Calculated properties

Br18Cs6InPb5 in P-1, (100) surface
functional: r2SCAN+rVV10
surface energy σ: 0.25 J/m2

Cd2CuInSe4 in Cm, (11-1) surface
functional: r2SCAN+rVV10
surface energy σ: 0.44 J/m2

high-temperature monoclinic BiO4P, (101) surface
functional: r2SCAN+rVV10
surface energy σ: 0.66 J/m2

Tl3NbS4 in Fdd2, (120) surface
functional: r2SCAN+rVV10
surface energy σ: 0.30 J/m2

BiC2TaTi2 in P6_3/mmc, (0001) surface
functional: DFT (r2SCAN)
surface energy σ: 0.51 J/m2

BIrMn in Cmcm, (150) surface
functional: DFT (r2SCAN)
surface energy σ: 2.16 J/m2

Au2BeMg3Pt3 in P-62m, (11-21) surface
functional: DFT (r2SCAN)
surface energy σ: 1.28 J/m2

CoGeO4 in Cmmm, (110) surface
functional: DFT (r2SCAN)
surface energy σ: 1.18 J/m2